Relaxed structures from a DFT study of In on B's site at the B core of the 30° Shockley partial in BP (F-43m)

They can include metastable forms and reference structures, such as a clean host or a free molecule. Learned potentials proposed many of the starting structures, and made any amorphous part.

The defect in the dipole's cell (B287InP288, charge +1, net moment 1 μB), relaxed in r2SCAN:
576
Lattice="17.1489 -15.7539 0.7958 16.2748 15.7539 -0.6512 0 0 12.8304" pbc="T T T"
B 10 5.541 -0.211
P 10 7.528 -0.243
B 11.872 8.181 -0.159
B 22.991 8.189 -0.193
P 13.768 4.904 -0.099
P 19.333 4.909 -0.074
B 15.622 5.557 -0.077
B 21.17 5.572 -0.114
P 15.605 7.519 -0.093
P 21.152 7.526 -0.129
B 17.458 8.174 -0.088
P 17.464 10.137 -0.071
P 11.887 10.157 -0.143
B 13.766 10.788 -0.078
B 19.313 10.79 -0.087
P 17.543 2.287 -0.004
B 13.816 2.941 -0.043
B 19.377 2.948 -0.026
P 13.818 12.748 -0.021
P 19.339 12.753 -0.039
B 15.689 13.426 0.006
P 10.332 -0.366 0.149
P 15.791 -0.333 0.092
B 12.125 0.314 0.08
B 17.623 0.324 0.075
B 10.364 -2.341 0.246
B 21.459 -2.287 0.233
P 23.405 -5.568 0.373
B 8.574 -5.02 0.381
P 8.576 -3.111 0.376
P 25.263 -2.905 0.436
P 6.716 -5.627 0.47
B 25.273 -4.896 0.462
B 4.902 -2.347 0.571
P 4.957 -0.352 0.701
B 27.161 -2.312 0.766
B 3.177 0.333 0.781
P 32.988 -0.337 0.93
B 31.178 0.336 0.962
P 3.362 2.31 0.955
B 5.262 2.95 1.032
P 5.301 4.919 1.104
B 27.575 3.112 1.288
P 27.599 5.031 1.298
B 7.184 5.544 1.26
B 9.064 8.197 1.329
P 27.14 -0.4 1.383
P 9.142 2.238 1.434
P 10.96 4.895 1.427
B 23.922 5.625 1.394
P 23.916 7.562 1.391
P 25.757 2.405 1.459
B 11 2.925 1.493
B 22.13 2.973 1.534
P 16.558 4.903 1.537
P 22.097 4.933 1.483
B 12.822 5.555 1.484
B 18.402 5.559 1.528
P 12.811 7.524 1.463
P 18.383 7.519 1.513
B 14.676 8.171 1.507
B 20.227 8.174 1.485
P 14.689 10.135 1.525
P 20.227 10.129 1.499
B 16.549 10.795 1.542
P 7.672 -0.54 1.599
P 14.761 2.285 1.587
P 20.307 2.298 1.585
B 16.604 2.942 1.587
P 16.592 12.76 1.596
B 18.448 13.423 1.592
P 14.974 -13.424 1.75
B 16.829 -12.766 1.745
P 13.024 -0.341 1.717
P 18.56 -0.33 1.691
P 24.011 -0.282 1.749
B 9.382 0.291 1.719
B 14.855 0.323 1.688
B 20.382 0.333 1.675
P 16.87 -10.798 1.806
B 18.729 -10.152 1.826
B 15.036 -7.518 1.848
P 15.018 -5.561 1.838
B 16.862 -4.909 1.829
P 16.817 -2.949 1.785
B 13.11 -2.303 1.794
B 18.659 -2.293 1.786
B 13.186 -10.116 1.862
P 13.189 -8.166 1.878
P 18.742 -8.184 1.852
B 20.604 -7.538 1.894
P 20.593 -5.568 1.881
B 11.316 -4.931 1.891
B 22.452 -4.911 1.942
P 11.286 -2.974 1.852
P 22.412 -2.939 1.885
B 24.26 -2.243 1.949
P 24.347 -8.22 2.036
B 9.49 -7.547 1.977
P 9.485 -5.609 1.979
B 7.645 -2.434 1.966
P 26.227 -5.569 2.106
B 5.794 -4.979 2.096
P 5.807 -3.035 2.127
B 25.658 0.552 2.139
B 28.117 -4.953 2.257
P 28.151 -2.991 2.323
B 6.025 0.295 2.277
B 30.047 -2.326 2.376
P 2.28 -0.344 2.37
B 0.473 0.333 2.412
P 30.223 -0.341 2.531
P 6.211 2.257 2.628
B 28.439 0.338 2.663
P 28.504 2.346 2.785
B 8.129 2.864 2.944
P 8.129 4.864 2.908
B 26.682 5.662 2.909
B 24.826 3.135 3.011
P 24.829 5.037 2.992
B 10.003 5.539 2.996
P 10.003 7.525 2.965
B 22.992 8.195 3.018
P 11.96 2.274 3.146
P 23.043 2.339 3.145
P 13.767 4.901 3.109
P 19.333 4.91 3.135
B 15.622 5.555 3.132
B 21.169 5.575 3.095
P 15.606 7.518 3.115
P 21.152 7.53 3.08
B 11.876 8.171 3.055
B 17.459 8.174 3.12
P 11.894 10.142 3.071
P 17.468 10.138 3.137
B 13.765 10.796 3.127
B 19.32 10.792 3.121
P 17.544 2.288 3.205
B 13.812 2.937 3.167
B 19.376 2.95 3.184
P 13.81 12.765 3.183
P 19.356 12.756 3.168
B 15.682 13.426 3.212
P 17.734 -13.435 3.335
P 15.8 -0.331 3.3
P 21.27 -0.319 3.318
B 12.068 0.314 3.309
B 17.628 0.326 3.286
B 23.045 0.354 3.284
B 14.071 -12.756 3.383
B 19.602 -12.774 3.362
P 14.1 -10.791 3.439
P 19.65 -10.809 3.43
B 15.95 -10.142 3.421
P 15.958 -8.179 3.446
P 17.795 -5.567 3.442
B 14.087 -4.912 3.442
P 14.047 -2.954 3.4
P 19.6 -2.952 3.416
B 15.88 -2.294 3.377
B 21.442 -2.284 3.443
P 10.232 -0.372 3.379
B 21.523 -10.168 3.492
P 21.541 -8.193 3.514
B 12.262 -7.521 3.495
B 17.811 -7.53 3.452
P 12.25 -5.571 3.484
B 19.647 -4.916 3.465
B 10.349 -2.326 3.458
P 10.416 -8.167 3.564
B 23.412 -7.545 3.605
P 23.414 -5.557 3.576
B 8.548 -4.952 3.596
P 8.536 -2.993 3.592
P 25.296 -2.879 3.621
P 6.711 -5.614 3.68
B 25.288 -4.879 3.661
B 4.936 -2.351 3.778
B 27.231 -2.272 3.913
P 5.08 -0.373 3.886
B 3.251 0.321 3.964
B 25.764 0.55 3.974
P 32.954 -0.339 4.133
P 27.472 -0.288 4.209
B 31.139 0.333 4.165
P 3.376 2.302 4.156
B 5.269 2.941 4.229
P 5.307 4.915 4.306
B 27.608 3.048 4.414
P 25.78 2.419 4.512
P 27.619 4.989 4.464
B 7.187 5.543 4.464
B 9.065 8.2 4.534
P 9.117 2.228 4.65
P 10.955 4.888 4.636
B 23.916 5.637 4.615
P 23.913 7.57 4.611
B 10.988 2.916 4.704
B 22.125 2.976 4.746
P 16.558 4.903 4.746
P 22.094 4.937 4.697
B 12.821 5.547 4.693
B 18.402 5.559 4.737
P 12.813 7.514 4.672
P 18.382 7.518 4.721
B 14.675 8.171 4.713
B 20.226 8.173 4.695
P 14.689 10.139 4.73
P 20.225 10.126 4.71
B 16.55 10.795 4.749
P 24.153 -0.268 4.816
P 14.764 2.286 4.794
P 20.303 2.299 4.8
B 16.606 2.942 4.796
P 16.591 12.762 4.8
B 18.45 13.422 4.794
P 13.041 -0.34 4.909
P 18.55 -0.33 4.917
B 14.864 0.324 4.887
B 20.365 0.334 4.901
P 14.968 -13.432 4.957
B 16.824 -12.768 4.953
P 16.866 -10.803 5.014
B 18.726 -10.151 5.033
P 15.016 -5.565 5.047
B 16.86 -4.912 5.037
P 16.815 -2.95 4.995
B 13.114 -2.301 4.997
B 18.655 -2.294 4.997
B 9.276 0.28 4.988
B 13.187 -10.127 5.06
P 13.189 -8.173 5.083
P 18.742 -8.185 5.059
B 15.033 -7.523 5.055
B 20.605 -7.535 5.101
P 20.597 -5.564 5.086
B 11.318 -4.929 5.093
B 22.46 -4.902 5.144
P 11.289 -2.973 5.053
P 22.431 -2.925 5.08
B 24.294 -2.23 5.128
P 24.349 -8.219 5.24
B 9.488 -7.54 5.175
P 9.485 -5.606 5.17
P 26.227 -5.563 5.306
B 5.789 -4.984 5.312
B 7.62 -2.426 5.264
P 5.795 -3.043 5.355
B 28.11 -4.939 5.452
P 28.15 -2.965 5.508
B 5.916 0.314 5.549
B 30.044 -2.318 5.589
P 2.293 -0.344 5.554
B 0.471 0.33 5.597
P 7.614 -0.535 5.666
P 30.198 -0.331 5.749
B 28.391 0.371 5.797
P 6.188 2.271 5.85
P 28.487 2.35 5.974
P 8.125 4.867 6.117
B 26.697 5.629 6.09
B 8.119 2.873 6.156
B 24.877 3.029 6.173
P 24.857 4.976 6.177
B 10.001 5.54 6.204
P 10.001 7.525 6.169
B 22.988 8.194 6.23
P 23.076 2.324 6.337
P 13.769 4.903 6.318
P 19.331 4.91 6.345
B 15.622 5.556 6.339
B 21.167 5.574 6.305
P 15.606 7.518 6.322
P 21.15 7.528 6.29
B 11.875 8.17 6.256
B 17.458 8.173 6.328
P 11.892 10.14 6.265
P 17.465 10.136 6.345
B 13.764 10.796 6.332
B 19.314 10.789 6.329
B 23.197 0.36 6.435
P 11.968 2.275 6.35
P 17.542 2.288 6.416
B 13.816 2.94 6.375
B 19.376 2.95 6.395
P 13.81 12.765 6.389
P 19.341 12.751 6.377
B 15.685 13.426 6.42
P 17.734 -13.438 6.537
P 15.79 -0.332 6.515
P 21.358 -0.318 6.492
B 12.126 0.314 6.497
B 17.62 0.325 6.502
B 14.062 -12.76 6.586
B 19.605 -12.779 6.564
P 14.097 -10.795 6.643
P 19.65 -10.813 6.633
B 15.947 -10.145 6.628
P 17.798 -5.566 6.648
B 14.084 -4.913 6.65
P 14.043 -2.953 6.609
P 19.611 -2.947 6.619
B 15.877 -2.295 6.587
B 21.462 -2.283 6.64
P 10.333 -0.365 6.566
B 21.524 -10.172 6.696
P 15.958 -8.181 6.653
P 21.541 -8.196 6.718
B 12.261 -7.527 6.698
B 17.811 -7.53 6.658
P 12.245 -5.573 6.691
B 19.652 -4.913 6.67
B 10.364 -2.339 6.662
P 10.417 -8.179 6.759
B 23.412 -7.547 6.81
P 23.413 -5.559 6.779
B 8.571 -5.014 6.798
P 8.575 -3.107 6.793
P 25.29 -2.88 6.816
P 6.715 -5.624 6.891
B 25.284 -4.882 6.864
B 4.904 -2.347 6.987
B 27.212 -2.282 7.092
P 4.961 -0.353 7.114
B 3.183 0.332 7.191
P 27.412 -0.298 7.306
P 32.964 -0.34 7.334
B 31.141 0.331 7.368
P 3.363 2.309 7.37
B 5.262 2.949 7.447
P 5.301 4.918 7.518
B 27.61 3.044 7.623
B 25.778 0.534 7.734
P 27.619 4.988 7.666
B 7.183 5.543 7.674
B 9.062 8.194 7.739
P 9.142 2.239 7.849
P 25.786 2.415 7.764
P 10.959 4.896 7.843
B 23.932 5.609 7.805
P 23.921 7.554 7.809
B 11 2.926 7.909
B 22.145 2.968 7.943
P 22.103 4.928 7.898
B 12.822 5.555 7.901
B 18.402 5.56 7.946
P 12.81 7.524 7.88
P 18.383 7.519 7.93
B 14.675 8.171 7.918
B 20.227 8.174 7.904
P 14.688 10.135 7.934
P 20.227 10.129 7.916
P 7.672 -0.538 8.015
P 14.761 2.285 8.005
P 20.32 2.296 8.001
B 16.604 2.942 8.005
P 16.558 4.903 7.955
B 16.548 10.794 7.956
P 16.592 12.76 8.008
B 18.448 13.423 8.004
P 13.024 -0.341 8.135
P 18.583 -0.33 8.112
P 24.129 -0.296 8.09
B 9.382 0.292 8.135
B 14.854 0.324 8.107
B 20.42 0.333 8.088
P 14.965 -13.434 8.162
B 16.823 -12.771 8.158
P 16.865 -10.805 8.22
B 18.726 -10.155 8.239
B 16.864 -4.911 8.243
P 16.821 -2.949 8.2
B 13.11 -2.303 8.21
B 18.666 -2.293 8.201
B 13.187 -10.129 8.266
P 13.189 -8.175 8.288
P 18.741 -8.187 8.265
B 15.034 -7.523 8.26
B 20.604 -7.539 8.307
P 15.018 -5.564 8.252
P 20.596 -5.568 8.292
B 11.316 -4.931 8.305
P 11.286 -2.974 8.268
P 22.426 -2.936 8.285
B 24.288 -2.258 8.341
P 24.346 -8.222 8.448
B 9.49 -7.544 8.384
P 9.484 -5.607 8.392
B 22.458 -4.911 8.35
B 7.645 -2.432 8.383
P 26.22 -5.573 8.51
B 5.794 -4.978 8.515
P 5.807 -3.035 8.544
B 28.108 -4.956 8.645
P 28.142 -2.999 8.683
B 6.025 0.296 8.692
B 30.037 -2.33 8.796
P 2.282 -0.344 8.774
B 0.477 0.333 8.807
P 30.201 -0.344 8.948
B 28.397 0.359 8.93
P 6.211 2.258 9.044
P 28.49 2.347 9.184
P 8.129 4.865 9.323
B 26.692 5.651 9.284
B 8.128 2.864 9.36
B 24.867 3.056 9.396
P 24.855 4.991 9.393
B 10.002 5.541 9.411
P 9.999 7.529 9.379
B 22.997 8.186 9.435
P 13.765 4.903 9.526
P 19.338 4.908 9.55
B 15.62 5.556 9.547
B 21.176 5.571 9.509
P 15.605 7.52 9.529
P 21.155 7.526 9.495
B 11.87 8.182 9.468
B 17.458 8.175 9.536
P 11.884 10.16 9.481
B 13.765 10.788 9.535
B 19.319 10.793 9.536
P 11.959 2.274 9.562
P 17.549 2.288 9.62
P 23.074 2.328 9.552
B 13.81 2.939 9.583
B 19.385 2.947 9.598
P 17.467 10.139 9.552
P 13.815 12.747 9.589
P 19.355 12.758 9.582
B 15.683 13.427 9.621
P 17.73 -13.436 9.747
P 15.807 -0.332 9.715
P 21.356 -0.321 9.72
B 12.066 0.314 9.725
B 17.64 0.325 9.699
B 23.185 0.362 9.675
B 14.065 -12.762 9.794
B 19.6 -12.775 9.776
P 19.648 -10.812 9.843
B 15.948 -10.144 9.834
P 14.048 -2.954 9.814
P 19.614 -2.948 9.828
B 15.883 -2.294 9.791
P 10.231 -0.372 9.795
P 14.096 -10.794 9.851
B 21.52 -10.172 9.905
P 15.958 -8.18 9.859
P 21.537 -8.2 9.927
B 12.263 -7.525 9.903
B 17.812 -7.53 9.865
P 12.25 -5.573 9.896
P 17.799 -5.565 9.856
B 14.088 -4.913 9.855
B 19.654 -4.914 9.878
B 10.349 -2.327 9.873
B 21.468 -2.286 9.852
P 10.418 -8.175 9.958
B 23.405 -7.557 10.019
P 23.401 -5.577 9.989
B 8.548 -4.954 10.01
P 8.536 -2.995 10.008
P 25.255 -2.944 10.021
P 6.713 -5.619 10.097
B 25.265 -4.918 10.074
B 27.153 -2.376 10.24
B 4.935 -2.349 10.193
P 27.167 -0.45 10.154
P 5.078 -0.372 10.3
B 3.249 0.322 10.375
P 32.976 -0.336 10.521
B 31.171 0.339 10.554
P 3.375 2.303 10.57
B 5.269 2.941 10.644
P 5.305 4.914 10.721
B 27.607 3.107 10.818
B 25.782 0.521 10.876
P 27.608 5.029 10.855
B 7.186 5.542 10.88
P 25.801 2.426 10.976
B 23.936 5.6 11.028
P 23.923 7.548 11.022
B 9.063 8.199 10.952
P 9.116 2.229 11.065
B 10.987 2.917 11.119
P 10.953 4.891 11.052
P 22.104 4.926 11.108
B 12.819 5.552 11.108
P 12.809 7.523 11.086
P 18.383 7.518 11.136
B 14.674 8.172 11.127
B 20.226 8.172 11.109
P 14.688 10.138 11.144
P 20.225 10.126 11.124
P 14.764 2.286 11.207
P 20.317 2.295 11.21
B 16.606 2.942 11.208
B 22.142 2.966 11.158
P 16.559 4.903 11.159
B 18.403 5.559 11.151
B 16.548 10.797 11.163
P 16.592 12.764 11.213
B 18.45 13.424 11.208
P 13.041 -0.341 11.322
P 18.573 -0.331 11.32
P 24.136 -0.311 11.343
B 14.864 0.323 11.298
B 20.405 0.331 11.303
P 14.963 -13.424 11.377
B 16.821 -12.764 11.368
P 16.867 -10.797 11.429
B 18.727 -10.15 11.447
P 16.82 -2.948 11.408
B 13.113 -2.303 11.41
B 18.664 -2.293 11.409
B 9.274 0.28 11.404
B 13.191 -10.117 11.473
P 13.191 -8.166 11.495
P 18.742 -8.183 11.474
B 15.037 -7.518 11.469
B 20.604 -7.538 11.516
P 15.019 -5.561 11.46
P 20.596 -5.567 11.503
B 11.318 -4.933 11.506
B 16.864 -4.909 11.451
P 11.289 -2.976 11.467
P 22.428 -2.94 11.502
B 9.493 -7.553 11.582
P 9.487 -5.614 11.581
B 22.459 -4.914 11.562
B 24.302 -2.27 11.563
P 24.346 -8.222 11.657
P 26.216 -5.566 11.727
B 5.789 -4.984 11.725
B 7.62 -2.427 11.679
P 5.795 -3.043 11.769
B 28.095 -4.916 11.87
P 28.12 -2.925 11.925
B 30.069 -2.358 11.997
P 2.295 -0.343 11.967
B 0.475 0.333 12.008
B 5.913 0.314 11.965
P 7.612 -0.536 12.082
P 30.391 -0.418 12.141
In 28.118 0.353 12.225
P 6.187 2.271 12.265
P 28.504 2.667 12.456
P 8.124 4.868 12.533
B 26.694 5.632 12.517
B 8.118 2.873 12.571
B 24.881 2.992 12.648
P 24.862 4.958 12.618
P 11.968 2.275 12.764
P 23.068 2.319 12.764
P 21.343 -0.323 12.926
B 23.169 0.359 12.904
P 17.734 -13.436 12.952
B 19.605 -12.778 12.979
B 14.106 -12.686 13.015
P 19.65 -10.812 13.049
B 15.967 -10.113 13.045
P 14.043 -2.953 13.022
P 19.61 -2.948 13.036
B 15.878 -2.295 12.999
P 14.128 -10.745 13.064
B 21.523 -10.174 13.112
P 15.969 -8.162 13.069
P 21.539 -8.199 13.135
B 12.261 -7.527 13.115
B 17.818 -7.519 13.074
P 12.245 -5.573 13.106
P 17.802 -5.56 13.064
B 14.084 -4.913 13.064
B 19.653 -4.911 13.087
P 10.415 -8.178 13.177
B 23.408 -7.552 13.229
